DFT results

| Formula | Symmetry | Case | Functional | Cutoff frequency for 50% of the phonon heat transport in 100 nm grains [cm⁻¹] | Cutoff frequency for 90% of the phonon heat transport in 100 nm grains [cm⁻¹] |
|---|---|---|---|---|---|
| orthorhombic ZrSnS₃ | Pnma | evaluated at temperature T = 300 K | r2SCAN+rVV10 | 65 | 153 |
| rhombohedral GaAlCr₂O₆ | R3 | evaluated at temperature T = 600 K | r2SCAN+U | 120 | 317 |
| tetragonal ScGeTaO₆ | P4₂nm | evaluated at temperature T = 300 K | r2SCAN meta-GGA | 94 | 288 |
| orthorhombic BiAsSe | Pnma | evaluated at temperature T = 300 K | r2SCAN+rVV10 | 55 | 207 |
| Th3N4 | R-3m | at 600 K | r2SCAN meta-GGA | 65 | 369 |
| orthorhombic CaZnGeO₄ | Cmcm | evaluated at temperature T = 600 K | r2SCAN meta-GGA | 83 | 220 |
| GeAsTe | Pnna | at 600 K | r2SCAN+rVV10 | 33 | 95 |
| triclinic Li₄As₂O₇ | P1̄ | evaluated at temperature T = 300 K | r2SCAN meta-GGA | 69 | 251 |
| monoclinic BaAgBiS₃ | P2₁/m | evaluated at temperature T = 300 K | r2SCAN+rVV10 | 35 | 111 |
| MnZrTe3 | P21/m | at 600 K | r2SCAN+rVV10 | 43 | 114 |
| Ca2WN3 | P-1 | at 600 K | r2SCAN meta-GGA | 65 | 311 |
| tetragonal AgZnPS₄ | I4̄ | evaluated at temperature T = 600 K | r2SCAN meta-GGA | 32 | 96 |
| orthorhombic Sr₃Al₂P₄ | Pnnm | evaluated at temperature T = 600 K | r2SCAN+rVV10 | 66 | 218 |
| monoclinic KNdW₂O₈ | C2/m | evaluated at temperature T = 600 K | r2SCAN meta-GGA | 52 | 412 |
| triclinic BaCoNb₂O₈ | P1̄ | evaluated at temperature T = 300 K | r2SCAN+U | 69 | 541 |
| NbRhGe | F-43m | at 300 K | r2SCAN meta-GGA | 122 | 194 |
| monoclinic Cu₂ZnGeTe₃S | Cm | evaluated at temperature T = 300 K | r2SCAN+rVV10 | 47 | 84 |
| monoclinic AgIrS₂ | P2₁/m | evaluated at temperature T = 300 K | r2SCAN meta-GGA | 116 | 171 |
| rhombohedral Ca₃RhO₆ | R3̄ | evaluated at temperature T = 600 K | r2SCAN meta-GGA | 72 | 203 |
| triclinic Ni₂GaSeS₂ | P1 | evaluated at temperature T = 300 K | r2SCAN meta-GGA | 59 | 132 |
| monoclinic Y₂GeO₅ | P2₁/c | evaluated at temperature T = 300 K | r2SCAN meta-GGA | 73 | 200 |
| Mg2ZnN2 | I4/mmm | at 600 K | r2SCAN meta-GGA | 148 | 391 |
| trigonal AlGeO₃ | P3̄1m | evaluated at temperature T = 600 K | r2SCAN meta-GGA | 121 | 331 |
| defect stannite ZnGa2Se4 | I-42m | at 600 K | r2SCAN meta-GGA | 52 | 97 |